DFT results

Q: What does HISS give for near-interface Si dangling bond (back-bonds: 2 Si, 1 O) + S, HfO₂/SiO₂/Si(001) (in the silicon, 0.6 Å away from interface 1 with SiO₂, top (001) face) (remark: one site in one model; a lower structure may be missing; the passivant also bonds to other atoms; its rebonding leaves an atom further out short of a bond; the same calculation in HSE06 missed its lab check)?
A: The transition level above valence band of Si (0/-1) is 0.72 eV.

Q: What does TASK give for interstitial hydrogen near the Si(001)/SiO₂ interface (model 2) (Δz = 1.3 Å into Si from interface 1, 2 Si bonded in the +1 state, 1 Si in the -1 state) (remark: one site in one model; the same calculation in HSE06 missed its lab check)?
A: The transition level above valence band of Si (+1/0) is 0.36 eV and the transition level above valence band of Si (0/-1) is 0.65 eV.